Calculated properties

Q: What does MACE-MPA-0 (machine-learned potential) give for La substituting for Np in NpH2 [Fm-3m] (1 in 8) (remark: not the ground state)?
A: The substitutional energy is -1.24 eV.

Task: estimate the DFT (r2SCAN) result for Ag4In4TeSe7 [P1].
Answer: average nearest-neighbor distance around Se (CN = 4) 2.653 Å

Task: estimate the DFT (LDA) result for S substituting for Se (next to 4 Ca and 2 Y) in CaYSe2 [P4/mmm] (25% S).
Answer: density of states within about 0.4 eV of the Fermi energy 0.305 states/eV per atom

Q: What does HSE06+D3(BJ) give for a two-dimensional structure of BaBi2O4 [C2/m, No. 12] (thickness 1 layer)?
A: The E_vac − E_VBM is 5.48 eV.

Q: What does MGGAC give for BaMgAg [I4/mmm, No. 139]?
A: The density of states within about 0.4 eV of the Fermi energy is 0.768 states/eV per atom.

Q: What does DFT (r2SCAN) give for Mo3Si4Ge2 [C2, No. 5]?
A: The crystallographic density Dx is 7.248 g/cm³, the mean NN distance is 2.570 Å, the unit-cell parameter a is 4.653 Å, the lattice constant b is 8.082 Å, the unit cell dimension c is 6.646 Å and the angle β between the conventional lattice vectors a and c is 90.23 degrees.

Q: What does optB88-vdW give for MgZn3Sn2O8 [C2/m, No. 12]?
A: The calculated widest band gap in the vicinity of the Fermi level is 1.341 eV and the calculated E_LUMO − E_HOMO is 1.341 eV.

Q: What does HSEsol give for Sr6GeN2 [C2/m, No. 12]?
A: The calculated band gap is 0.00 eV.

Q: What does HSE12 give for the (11-20) surface of In4AlAs3Sb2 [R3m] (8.7 Å film) (remark: doubtful: this k-mesh is coarse for a metal)?
A: The E_vac − E_VBM is 5.32 eV.

Task: estimate the HISS result for the (001) surface of ScZrGe [P4/nmm] (22.5 Å film).
Answer: calculated band gap 0.00 eV

Task: estimate the DFT (LDA) result for a v_Te^× center (site 3 of 4) in a sheet of rhenium ditelluride (36-atom simulation cell).
Answer: E_vac − E_VBM 4.66 eV

Task: estimate the HSEsol result for a v_Cr^× center in Nb2Cr3Si [P63/mmc, No. 194] (36-atom simulation cell).
Answer: density of states within about 0.4 eV of the Fermi energy 0.465 states/eV per atom